Simulation summary

formula & symmetry & system & method & remark & result \\
\hline
orthorhombic IrPS & Pmn21, orthorhombic & - & r2SCAN meta-GGA & - & calculated band gap 1.41 eV \\
cubic potassium germanium fluoride & - & - & optB88-vdW & - & calculated smallest direct gap 6.373 eV \\
monoclinic BaAs3 & C2/m, monoclinic & +1.6% biaxial strain in the (001) plane & vdW-DF3-opt2 & - & volume 28.0 Å³/atom \\
tetragonal rubidium azide & P4/mmm, tetragonal & - & DFT-LDA & - & calculated band gap 3.66 eV \\
orthorhombic Sb2GeO5 & Cmc21, orthorhombic & - & DFT (PBEsol) & without LO-TO splitting & top optical phonon 855 cm-1 \\
tetragonal CoRh2Pt & I-4m2, tetragonal & - & SevenNet-0 (machine-learned potential) & - & volume 13.8 Å³/atom \\
rhombohedral Al3B2P3N2 & R3m, rhombohedral & - & optB86b-vdW & doubtful: it includes the strain energy of another functional's geometry & energy of formation -0.28 eV/atom \\
rhombohedral B5Bi2As2Sb & R3m, rhombohedral & +2% biaxial strain in the (0001) plane, other dimensions held & r2SCAN meta-GGA & - & lowest optical phonon at the zone centre (negative if imaginary) 51.41 cm⁻¹ \\